{"compound": "ZrTiGe2Si2", "space_group": "C2", "method": "r2SCAN", "cell length a [Å]": 5.059, "unit-cell edge length b [Å]": 8.658, "c lattice constant [Å]": 5.103, "mass density [g/cm3]": 5.822, "average nearest-neighbor distance [Å]": 2.638, "lattice parameter β (conventional cell) [deg]": 119.7}
{"compound": "half-Heusler ZrIrAs", "space_group": "F-43m", "method": "PBEsol", "cell volume per atom [Å3/atom]": 18.8}
{"compound": "Sn5Si2C", "space_group": "Cmm2", "method": "MACE-MPA-0 (machine-learned potential)", "remark": "doubtful: it relaxed to a cell whose proportions differ from the given one's by over 8%; without LO-TO splitting", "maximum zone-center phonon frequency (no LO-TO splitting) [1/cm]": 564}
{"compound": "ZnSnP2", "space_group": "P-4m2", "expt.": "ZnSnP2 (chalcopyrite, I-42d): density 4.527 g/cm³ (X-ray)", "method": "r2SCAN", "cell length a [Å]": 4.002, "c lattice constant [Å]": 5.632, "mass density [g/cm3]": 4.529, "average nearest-neighbor distance [Å]": 2.412}
{"compound": "NaAgAl2S4", "space_group": "I-4", "system": "-1% isotropic strain within the (001) plane", "method": "PBEsol", "total energy per atom referenced to zero strain [meV atom⁻¹]": 0.593, "mean in-plane stress σ_∥ (positive = tensile) [GPa]": -0.444}
{"compound": "GaAl3As3Sb", "space_group": "P3m1", "system": "-2.4% isotropic strain within the (0001) plane", "method": "GFN1-xTB (tight binding)", "total energy per atom referenced to zero strain [meV atom⁻¹]": 11.33, "mean in-plane stress σ_∥ (positive = tensile) [GPa]": -3.385}
{"compound": "MgCdGe2As4", "space_group": "I-4", "system": "P = 3 GPa", "method": "HSE06", "lowest Γ-point phonon frequency excluding acoustic modes (imaginary reported as negative) [1/cm]": 54.03}
{"compound": "ZnBiS2I", "space_group": "C2/m", "method": "r2SCAN", "remark": "without LO-TO splitting", "maximum zone-center phonon frequency (no LO-TO splitting) [1/cm]": 314}
{"compound": "Y2Ni2In", "space_group": "Immm", "method": "HISS", "DOS near E_F (about ±0.2 eV) [states/eV per atom]": 0.455}
{"compound": "Pt2Cu5Ni", "space_group": "I4/mmm", "method": "HSE06", "remark": "doubtful: a missing or small moment may come from starting with too little spin, or none", "DOS near E_F (about ±0.4 eV) [states/eV per atom]": 0.401, "highest phonon frequency at q = 0 for the cell used in the calculation [1/cm]": 244.3, "alloy formation enthalpy from the Pm-3m parent compounds PtNi3 and PtCu3 [meV atom⁻¹]": 83.92}
{"compound": "LaAu4In", "space_group": "F-43m", "method": "PBEsol", "formation enthalpy [eV atom⁻¹]": -0.50}
{"compound": "CdZn2In2O6", "space_group": "R3m", "system": "-3% biaxial strain in the (11-20) plane", "method": "r²SCAN+D3(BJ)-ATM", "total energy per atom referenced to zero strain [meV atom⁻¹]": 12.54, "mean in-plane stress σ_∥ (positive = tensile) [GPa]": -4.845}